At the AM05 level, the (111) surface of Cr [Im-3m] (5.7 Å film) (remark: doubtful: it includes the strain energy of another functional's geometry) shows a specific surface energy of 4.12 J/m². Experiment gives Cr (bcc, Im-3m) a mean surface energy of 2.32 J/m² (value for 0 K). At the DFT-r2SCAN level, the PdNiSi (11-20) surface [P3m1] (t_film = 7.9 Å) (remark: doubtful: it includes the strain energy of another functional's geometry) shows a specific surface energy of 1.41 J/m².